{"formula": "amorphous SiO2 with a surface OH density of 4.1 nm⁻²", "case": "reaction O-H* + O-SiHMe(OEt)* → (O)2SiHMe* + EtOH (later ligand exchange; following O-H* + SiHMe(OEt)2 → O-SiHMe(OEt)* + EtOH; the grafted Si is bonded to one O of the surface), 1.45 nm² cell", "xc": "transition-state theory on RPBE//r2SCAN+rVV10", "remark": "r2SCAN+rVV10 missed its lab check on barriers; one patch of a glass that a learned potential made; the reference surface relaxed to a lower form", "common logarithm of the barrier-crossing rate coefficient in s⁻¹ at 100 °C": -6.8, "common logarithm of the barrier-crossing rate coefficient in s⁻¹ at 200 °C": -2.9, "common logarithm of the barrier-crossing rate coefficient in s⁻¹ at 300 °C": -0.4, "common logarithm of the barrier-crossing rate coefficient in s⁻¹ at 400 °C": 1.4}